Mn4Co3 (R-3), Cr substituting for Mn (next to 6 Co and 2 Mn), 1 in 16 | DFT (PBEsol) (remark: doubtful) | DOS near E_F (about ±0.4 eV) 0.875 states/eV per atom | spin polarization near the Fermi level 57.25 % | M_tot per cell 50.05 μB | max. atomic spin moment m_s 2.738 μB
orthorhombic Hf₃PdNiSi₃ (Amm2), neutral silicon-on-palladium antisite defect, 48-site supercell, all Δμ = 0 relative to the elemental phases | MACE-MPA-0 (machine-learned potential) | formation enthalpy 1.12 eV
tetragonal La₄SnPb₃O₄ (I4mm) | rev-vdW-DF2 (remark: doubtful) | DOS near E_F (about ±0.4 eV) 0.277 states/eV per atom
orthorhombic RbSr₂BiO₅ (Immm) | HISS+SOC | calculated band-gap energy 3.74 eV
rhombohedral Ti₂ZrMoC₄ (R3m) | HSE06 hybrid DFT | DOS near E_F (about ±0.2 eV) 0.182 states/eV per atom
CaFe₂SiP, thin (100)-oriented layer, roughly 8 Å in thickness, outermost Ca sites occupied by Y | r2SCAN meta-GGA (remark: doubtful: this method may have relaxed the cell to another structure than the given one) | DOS near E_F (about ±0.2 eV) 0.485 states/eV per atom | spin polarization near the Fermi level -30.45 % | max. atomic spin moment m_s 2.651 μB
monoclinic NaAuSe₂ (P2₁/c), (010) surface, t_film = 4.2 Å | HISS | IP 5.71 eV
ZnTa2O6 (P42/mnm) | HSE06 hybrid DFT | calculated widest band gap in the vicinity of the Fermi level 4.506 eV | calculated energy separation between the highest filled and lowest empty states 4.506 eV; vs measured: ZnTa2O6 (Pbcn): band gap 4.36 eV
orthorhombic Y₄Sb₃Te (Cmmm) | DFT (PBEsol) | atomic volume 28.5 Å3/atom
tetragonal NbRu₃ (I4/mmm) | DFT (PBEsol) | atomic volume 14.3 Å3/atom
monoclinic PdP₂S₆ (C2), freestanding sheet, 2 monolayers | r2SCAN meta-GGA | reciprocal of the direction-averaged inverse hole effective mass 0.671 m_e
tetragonal ZrNi₁₂ (I4/mmm) | r²SCAN+rVV10 | DOS near E_F (about ±0.4 eV) 1.220 states/eV per atom | spin polarization near the Fermi level -64.19 % | max. atomic spin moment m_s 0.607 μB
monoclinic Ni₃Cu₄ (C2/m), (100) surface, t_film = 12.3 Å | DFT (PBEsol) | work function φ 4.75 eV
Ba5CaMg4 (P4/mmm), (101) surface, 12.7 Å film | MS0 | calculated band-gap energy 0.00 eV
orthorhombic SrPtH₄ (Immm), (001) surface, t_film = 7.0 Å | HSE06 hybrid DFT | calculated band-gap energy 3.06 eV
orthorhombic Cs₂CaClI₃ (Immm), (010) surface, t_film = 9.1 Å | r2SCAN meta-GGA | conduction band minimum below the vacuum level 1.29 eV